CuAu-ordered InGaP2 (space group P-4m2); DFT (r2SCAN); bulk modulus 77 GPa
Pt3ZrO (space group Pm-3m, #221); MACE-MPA-0 (machine-learned potential); bulk modulus 233 GPa
RbK4CuAs2 (space group R-3m, #166); DFT (r2SCAN); bulk modulus 20 GPa
ZnWSe4 (space group Cc, #9); PET-OMAD-S (machine-learned potential); bulk modulus 31 GPa
NaLuTe2 (space group R-3m, #166); PET-OMAD-S+D3(BJ) (machine-learned potential); bulk modulus 36 GPa
LaPd5 (space group F-43m, #216); hybrid DFT (HSE06); bulk modulus 126 GPa
Sc2IrCoGa4 (space group Amm2); SevenNet-0 (machine-learned potential); bulk modulus 120 GPa
MnCo4Pd4 (space group I4/mmm, #139), in the MnCo4Ni4 lattice; DFT (r2SCAN); bulk modulus 417 GPa
BeHgZn2Se4 (space group R3m, #160); PET-OMAD-S (machine-learned potential); bulk modulus 60 GPa
CoNi2Cd (space group P4/mmm, #123); PET-OMat-S (machine-learned potential); bulk modulus 143 GPa
LaFI2 (space group R3m, #160); vdW-DF-cx; bulk modulus 26 GPa
Sr2PtAuIn12 (space group I4/mmm, #139); DFT (PBEsol); bulk modulus 54 GPa
TiPd2O6 (space group P-31m, #162), in the ZrPd2O6 lattice; DFT (PBEsol); bulk modulus 150 GPa
AlCu5 (space group P2/m, #10); EAM (force field) (remark: doubtful: it relaxed to a cell whose proportions differ from the given one's by over 8%); bulk modulus 88 GPa
Au2CuGa (space group P4/mmm, #123); PET-OMat-S (machine-learned potential); bulk modulus 112 GPa
CrTa2CN2 (space group I4/mmm, #139); PET-OMat-S (machine-learned potential); bulk modulus 249 GPa
Zn3NbAu4 (space group P4/mmm, #123); DFT (PBEsol); bulk modulus 156 GPa
Bi4As2S3 (space group P-3m1, #164); rVV10; bulk modulus 45 GPa
NaCuI6 (space group P-1, #2); DFT (PBEsol); bulk modulus 8 GPa
MgAu5P (space group P4/mmm); SevenNet-l3i5 (machine-learned potential); bulk modulus 105 GPa
In5GaP6 (space group P3m1, #156); GFN1-xTB (tight binding); bulk modulus 69 GPa
Mg2TiPN4 (space group Fmm2, #42); MACE-MPA-0 (machine-learned potential); bulk modulus 139 GPa
LaNbB4 (space group P6/mmm, #191); DFT (r2SCAN); bulk modulus 199 GPa
AgPd4NiSn2 (space group Amm2); MACE-MPA-0 (machine-learned potential); bulk modulus 123 GPa